Computed values

[GGA-PBEsol] GeSi4 in R3m, -0.75% uniaxial strain along [11-20]: strain-induced change in total energy = 0.558 meV per atom, uniaxial tensile stress (negative in compression) = -1.151 GPa
[PET-OMat-S (machine-learned potential)] Ti4NiCu3Al4 in Pm, #6, +1.5% (001) biaxial strain, out-of-plane dimension fixed: strain-induced change in total energy = 5.632 meV per atom, avg. in-plane stress (+ = tension) = 4.007 GPa
[PET-MAD-S 1.6 (machine-learned potential)] PbSi4C5 in R3m, #160, -1.2% isotropic strain within the (0001) plane: strain-induced change in total energy = 4.765 meV per atom, avg. in-plane stress (+ = tension) = -5.591 GPa
[SevenNet-l3i5 (machine-learned potential)] wurtzite AlSb, +1% (0001) biaxial strain, out-of-plane dimension fixed: strain-induced change in total energy = 2.004 meV per atom, avg. in-plane stress (+ = tension) = 1.043 GPa